We ran r2SCAN on hexagonal tungsten(VI) oxide [P6/mmm] (under +3.38% shear between [1-100] and [0001]) (remark: doubtful) and found that its hole eff. mass (directional harmonic avg.) is 1.835 m_0.
When defect chalcopyrite CdAl2Te4 [I-4] is calculated with r2SCAN, the hole eff. mass (directional harmonic avg.) is 0.392 m_0.
We ran vdW-DF-C09 on Ag5Se2Cl [C2/m] (+1.6% biaxial strain in the (001) plane) and found that its hole eff. mass (directional harmonic avg.) is 0.688 m_0.
When C2H12Al2N2 [P21/c] is calculated with r2SCAN+D4+SOC, the hole eff. mass (directional harmonic avg.) is 1.752 m_0.